First-principles data

Within r2SCAN, FeSn [P6/mmm] (on the lattice of FeGe) is found to have a mean density of states in a window of roughly ±0.2 eV centred on EF of 0.501 states/eV per atom, a near-EF spin polarization of -13.71 % and a largest on-site spin moment of 1.968 μB. In experiments on unstrained FeSn (B35, P6/mmm), the ordered moment is 1.5 μB (for Fe, 77 K). Ni4Co2FeMn [Pmm2] (uniaxially strained by +2% along [100], zero transverse strain) was studied in PBEsol, where its mean density of states in a window of roughly ±0.2 eV centred on EF equals 0.971 states/eV per atom, its near-EF spin polarization equals -38.54 % and its largest on-site spin moment equals 3.175 μB. Within WC, cubic NiO (ε_biax = -1.2% in the (001) plane) (remark: not the ground state; doubtful) is found to have a mean density of states in a window of roughly ±0.2 eV centred on EF of 0.631 states/eV per atom, a Fermi-surface average of vF of 3.093 10⁵ m/s and a largest on-site spin moment of 1.375 μB. As measured, unstrained NiO (Fm-3m) has an ordered moment of 2 μB (for Ni, bulk). Within PBE, PbAg2Ba [R-3m] (uniaxially strained by -3% along [0001], zero transverse strain) is found to have a mean density of states in a window of roughly ±0.2 eV centred on EF of 0.308 states/eV per atom, a Fermi-surface average of vF of 6.959 10⁵ m/s and a uniaxial stress (tension positive) of -1.186 GPa. MnPTe3 [C2/m] (ε_biax = -3% in the (001) plane) was studied in vdW-DF, where its mean density of states in a window of roughly ±0.2 eV centred on EF equals 0.401 states/eV per atom and its largest on-site spin moment equals 2.673 μB. ZrVS2Se2 [P-3m1] was studied in PBE+D3(BJ), where its mean density of states in a window of roughly ±0.2 eV centred on EF equals 0.422 states/eV per atom, its near-EF spin polarization equals 63.22 % and its largest on-site spin moment equals 1.192 μB. simple cubic Sn (at a pressure of 4 GPa) was studied in revPBE, where its mean density of states in a window of roughly ±0.2 eV centred on EF equals 0.506 states/eV per atom and its Fermi-surface average of vF equals 14.04 10⁵ m/s. Within PBE, K2OsCl3Br3 [Fmm2] is found to have a mean density of states in a window of roughly ±0.2 eV centred on EF of 0.527 states/eV per atom, a near-EF spin polarization of -99.49 % and a largest on-site spin moment of 1.108 μB. hcp Zr was studied in WC, where its mean density of states in a window of roughly ±0.2 eV centred on EF equals 1.044 states/eV per atom and its Fermi-surface average of vF equals 3.236 10⁵ m/s. V2TaHfSi4 [Pmmm] was studied in PW91, where its mean density of states in a window of roughly ±0.2 eV centred on EF equals 0.619 states/eV per atom. Within PBE+D3(BJ), Sb2AsPF [C2/m] (ε_biax = +2% in the (001) plane) is found to have a mean density of states in a window of roughly ±0.2 eV centred on EF of 0.169 states/eV per atom, an E_strain of 4.210 meV/atom and a mean in-plane stress σ∥ (positive = tensile) of 1.555 GPa. Within PW91, Sn2AuPd3 [P-3m1] (uniaxially strained by +2% along [1-100], zero transverse strain) is found to have a mean density of states in a window of roughly ±0.2 eV centred on EF of 0.331 states/eV per atom, an E_strain of 3.370 meV/atom and a uniaxial stress (tension positive) of 3.018 GPa.